Relaxed structures from a DFT study of an O vacancy holding one H in amorphous In-Hf-Zn oxide (In:Hf:Zn = 3:1:2)

They can include metastable forms and reference structures, such as a clean host or a free molecule. Learned potentials proposed many of the starting structures, and made any amorphous part.

A periodic cell (HHf10In30O84Zn20, charge +1), relaxed in HSE06:
145
Lattice="12.2085 0 0 0 12.2085 0 0 0 12.2085" pbc="T T T"
Zn 5.061 8.257 0.087
O 5.157 11.204 0.229
O 5.257 6.279 0.261
O 9.555 0.857 0.427
O 0.461 8.208 0.548
O 6.875 8.997 0.551
O 2.218 11.195 0.572
Zn 8.917 5.282 0.683
O 3.582 1.189 1.043
Zn 3.715 3.054 1.031
O 1.22 5.63 1.06
O 6.438 1.662 1.169
Zn 0.7 3.652 1.18
O 9.564 8.677 1.313
In 2.313 9.273 1.393
Zn 7.979 0.395 1.537
O 7.386 4.458 1.529
O 0.296 0.882 1.569
In 11.068 10.015 1.887
Hf 5.069 0.152 1.966
Hf 5.885 5.736 2.085
O 4.482 8.955 2.062
Hf 10.613 1.187 2.206
O 10.142 5.948 2.168
In 12.161 6.944 2.249
O 4.933 3.75 2.322
O 11.462 3.16 2.413
O 6.834 11.286 2.381
Zn 1.843 12.065 2.456
O 7.073 7.267 2.59
Hf 6.504 9.316 2.562
O 2.248 3.359 2.652
O 0.781 10.349 2.691
O 8.722 1.944 2.826
Zn 2.318 5.409 2.796
Hf 6.881 2.949 2.854
O 10.01 11.53 2.861
O 1.875 7.912 3.011
O 4.079 6.154 3.148
In 9.142 7.522 3.191
O 3.683 11.694 3.218
O 11.155 8.372 3.445
O 5.619 1.396 3.534
Zn 10.673 4.602 3.507
Zn 3.91 2.737 3.722
O 0.416 5.43 3.71
O 8.225 9.328 3.828
O 6.439 4.853 3.933
In 3.761 8.138 3.944
In 0.698 2.567 3.954
O 11.082 1.34 4.29
O 1.466 0.634 4.401
O 5.669 9.024 4.547
In 0.725 9.27 4.493
In 9.383 10.735 4.809
Zn 4.707 5.328 4.869
In 9.249 1.991 5.041
O 7.281 2.731 5.002
O 9.625 4.11 5.018
O 2.82 9.84 5.222
In 3.201 12.038 5.245
O 8.561 6.809 5.258
O 3.926 1.957 5.435
In 6.135 1.029 5.519
Zn 7.333 8.418 5.527
O 11.407 10.578 5.476
Zn 12.12 0.218 5.553
In 7.647 4.882 5.622
O 8.235 0.098 5.715
In 0.91 5.515 5.736
O 0.784 3.349 5.816
O 3.014 4.8 5.791
O 0.906 7.696 5.824
O 4.137 7.227 5.869
O 4.997 11.528 6.304
In 4.569 9.359 6.45
O 9.037 9.219 6.463
O 5.671 5.098 6.598
In 9.969 7.267 6.812
In 2.564 2.832 6.9
O 11.289 5.609 6.88
O 9.823 2.01 7.065
Zn 10.04 4.056 7.09
O 0.135 0.478 7.431
Hf 3.8 5.945 7.436
O 6.456 8.79 7.408
Zn 11.303 10.342 7.466
O 2.896 0.775 7.56
O 6.362 1.674 7.567
O 8.112 4.38 7.673
Hf 1.264 8.193 7.736
O 1.135 10.213 7.748
O 1.76 6.091 7.809
In 8.364 0.722 7.943
O 11.424 8.304 7.992
In 6.053 3.694 8.097
O 3.417 8.373 8.083
In 4.899 0.23 8.293
O 3.884 3.832 8.334
In 8.165 9.802 8.273
O 9.802 11.097 8.458
In 11.342 1.907 8.612
O 1.119 3.151 8.58
Zn 0.229 4.961 8.553
O 6.917 11.443 8.646
O 9.066 6.889 8.702
Hf 1.532 11.954 8.771
Zn 5.652 7.985 8.927
O 10.735 3.906 9.022
O 5.025 6.247 9.051
O 3.571 11.147 9.293
Zn 10.775 7.19 9.603
O 9.403 1.295 9.693
In 8.488 5.123 9.728
O 1.278 8.018 9.871
O 11.91 0.36 9.994
In 3.13 9.271 10.044
O 6.621 4.106 10.094
In 2.382 3.201 10.242
O 5.306 0.699 10.325
O 2.173 1.08 10.45
O 5.301 9.111 10.418
O 1.413 10.638 10.409
O 12.036 5.928 10.457
In 9.972 11.683 10.577
O 2.727 5.304 10.694
O 10.334 8.683 10.71
O 8.269 10.253 10.685
In 6.32 10.983 10.746
In 4.881 5.17 10.801
Zn 11.334 4.093 10.928
H 7.446 1.511 11.061
In 12.199 9.359 11.05
Zn 8.837 2.258 11.349
In 3.621 0.013 11.445
Zn 6.016 2.249 11.394
O 4.258 3.248 11.407
O 9.465 4.062 11.441
Hf 1.519 6.614 11.448
O 8.379 6.561 11.455
O 0.644 3.121 11.584
In 0.668 0.251 11.846
Hf 8.621 8.48 11.841
O 3.023 8.144 11.871
O 11.267 10.93 12.146
